## α-cristobalite-like CO2 (space group P41212), +0.5% uniaxial strain along [001]
DFT-PBE results
CBM effective mass: 1.01 m₀

## BiInO3 (space group C2/m)
vdW-DF-cx results
CBM effective mass: 0.28 m₀

## bromellite (BeO)
AM05 results
CBM effective mass: 0.60 m₀

## Mo2SeTe3 (space group No. 156)
PBE+D3(BJ) results
CBM effective mass: 0.46 m₀